LaAlS₃ [R-3c], +1.5% uniaxial strain along [1-100] by PET-MAD-S 1.6 (machine-learned potential) → E_strain 0.940 meV per atom, uniaxial stress (+ tensile, − compressive) 1.643 GPa
C₃H₃BrN₂S₃ [P2₁/m], -1.5% biaxial strain in the (001) plane by PET-OMat-S+D3(BJ) (machine-learned potential) → E_strain 0.490 meV per atom, ⟨σ∥⟩ (tension positive) -0.320 GPa
Ba₂Si₃O₈ [P2₁], +1.5% biaxial strain in the (001) plane, other dimensions held by PBEsol+D3(BJ) → E_strain 3.196 meV per atom, ⟨σ∥⟩ (tension positive) 2.217 GPa
Bi2Sb4SeTe8 [P3m1], +4.5% shear strain between [1-100] and [11-20] by r2SCAN+D3(BJ) → E_strain 5.618 meV per atom, shear stress σs 1.217 GPa
TeO₃ [R-3c], +4.5% shear strain between [1-100] and [11-20] by DFT-PBEsol → E_strain 8.041 meV per atom, shear stress σs 4.897 GPa
spinel Ni₂GeO₄, -3% uniaxial strain along [110] by rigid-ion Morse (force field) → E_strain 7.589 meV per atom, uniaxial stress (+ tensile, − compressive) -8.129 GPa
InSiS₃ [P-31m], +1% uniaxial strain along [1-100] by r2SCAN+D3(BJ) → E_strain 0.743 meV per atom, uniaxial stress (+ tensile, − compressive) 1.129 GPa
Sr₄Ga₆O₁₂S [I-43m], +1.5% biaxial strain in the (001) plane by DFT-PBEsol → E_strain 1.681 meV per atom, ⟨σ∥⟩ (tension positive) 1.029 GPa
IrRuZnGa [F-43m], +2% biaxial strain in the (110) plane, other dimensions held by CHGNet 0.3.0 (machine-learned potential) → E_strain 13.49 meV per atom, ⟨σ∥⟩ (tension positive) 6.865 GPa
Ge₂STe [R3m], +0.75% biaxial strain in the (0001) plane by DFT-PBEsol → E_strain 0.788 meV per atom, ⟨σ∥⟩ (tension positive) 0.840 GPa
Ni₅In₃ [Cmmm], +1.6% biaxial strain in the (010) plane by SevenNet-l3i5 (machine-learned potential) → E_strain 3.053 meV per atom, ⟨σ∥⟩ (tension positive) 2.065 GPa
Au, +1.2% uniaxial strain along [110] by r2SCAN+D3(BJ) (remark: doubtful: the k-mesh, or the interpolation on it, may be too coarse) → E_strain -0.816 meV per atom, uniaxial stress (+ tensile, − compressive) -0.663 GPa
Ti₂V₂C₃ [C2/m], -0.75% biaxial strain in the (001) plane by GFN1-xTB (tight binding) → E_strain 1.206 meV per atom, ⟨σ∥⟩ (tension positive) -3.009 GPa
Cu₃AuSn₆ [R-3m], -1% uniaxial strain along [0001] by PET-MAD-S 1.6 (machine-learned potential) → E_strain 0.493 meV per atom, uniaxial stress (+ tensile, − compressive) -0.695 GPa
In₄SbSe₃ [I4/mmm], -1% biaxial strain in the (001) plane by PET-OMAD-S (machine-learned potential) → E_strain 1.881 meV per atom, ⟨σ∥⟩ (tension positive) -1.230 GPa
Pb₆SSe₄Te [P3m1], +1.2% biaxial strain in the (0001) plane by N12 → E_strain 1.645 meV per atom, ⟨σ∥⟩ (tension positive) 0.815 GPa
C₂Cl₄N₃P [Cmcm], -0.75% biaxial strain in the (010) plane by PET-OMat-S+D3(BJ) (machine-learned potential) → E_strain 0.132 meV per atom, ⟨σ∥⟩ (tension positive) -0.147 GPa
Ga₈TeSe₄S₃ [P3m1], -2.4% biaxial strain in the (0001) plane by PET-OMAD-S+D3(BJ) (machine-learned potential) → E_strain 10.38 meV per atom, ⟨σ∥⟩ (tension positive) -3.224 GPa
In₅GaP₄Sb₂ [Pmm2], +1.6% biaxial strain in the (010) plane, other dimensions held by BEEF-vdW → E_strain 4.925 meV per atom, ⟨σ∥⟩ (tension positive) 1.706 GPa
InN, +2.25% shear strain between [1-100] and [11-20] by GFN1-xTB (tight binding) → E_strain 0.847 meV per atom, shear stress σs 0.695 GPa
HfSiSe [P4/nmm], +2% biaxial strain in the (100) plane by DFT-PBEsol (remark: doubtful) → E_strain 8.841 meV per atom
Ge₃Si₂C [P3m1], +2% biaxial strain in the (10-10) plane, other dimensions held by PET-OMAD-S (machine-learned potential) → E_strain 9.890 meV per atom, ⟨σ∥⟩ (tension positive) 4.184 GPa
GaAl₃AsSb₃ [P3m1], +2% biaxial strain in the (10-10) plane by DFT-r2SCAN → E_strain 8.279 meV per atom, ⟨σ∥⟩ (tension positive) 2.332 GPa
chalcopyrite CdGeP₂, +0.8% biaxial strain in the (110) plane by PET-OMAD-S (machine-learned potential) → E_strain 1.206 meV per atom, ⟨σ∥⟩ (tension positive) 1.066 GPa
Ni3AuSn2Sb [Cm], +3% biaxial strain in the (001) plane, other dimensions held by MACE-MPA-0 (machine-learned potential) → E_strain 18.23 meV per atom, ⟨σ∥⟩ (tension positive) 5.044 GPa
Na₂H₁₁PO₈ [Pmn2₁], +3% uniaxial strain along [100] by r2SCAN+D3(BJ)-ATM → E_strain 1.080 meV per atom, uniaxial stress (+ tensile, − compressive) 1.237 GPa
La₂Y₃PdPt [P-1], +0.75% biaxial strain in the (001) plane by PET-OMat-S (machine-learned potential) → E_strain 0.771 meV per atom, ⟨σ∥⟩ (tension positive) 0.570 GPa
SrPb2SnTe3S [Pm], -1% uniaxial strain along [100] by PET-OMAD-S (machine-learned potential) → E_strain 0.308 meV per atom, uniaxial stress (+ tensile, − compressive) -0.310 GPa
Sn₃Ge₂Si₇ [P3m1], +1% biaxial strain in the (11-20) plane by DFT-PBEsol → E_strain 2.157 meV per atom, ⟨σ∥⟩ (tension positive) 1.417 GPa
K₆ZnCdH₁₀ [I-42m], +2% biaxial strain in the (001) plane by PET-OMat-S (machine-learned potential) → E_strain 1.171 meV per atom, ⟨σ∥⟩ (tension positive) 0.489 GPa
Cr4Fe2AlGa [Pmmn], -1% biaxial strain in the (010) plane by DFT-PBEsol → E_strain 3.466 meV per atom, ⟨σ∥⟩ (tension positive) -4.944 GPa
TaNb₂Ru₈Co [Cm], -0.5% biaxial strain in the (001) plane by MACE-MPA-0 (machine-learned potential) → E_strain 1.071 meV per atom, ⟨σ∥⟩ (tension positive) -2.366 GPa